Calculated properties

a-InGaZnO<sub>4</sub> (cooling rate 3 K/ps), O atom (neighbours Ga at 1.86 Å (which has 4 O), Ga at 1.98 Å (5 O), In at 2.23 Å (5 O), In at 2.26 Å (5 O); 2.31 Å from the defect) at an O vacancy holding one H (charge +1; as H on metal; the missing O was bonded to 3 In; nearest metals In at 1.9 Å, In at 2.2 Å, In at 2.3 Å, Ga at 2.9 Å and Ga at 3.5 Å) | HSE06 on r²SCAN geometries (remark: such values missed their lab check; a learned potential made the glass) | ¹⁷O C_Q: -1.85 MHz | EFG asymmetry parameter η: 0.36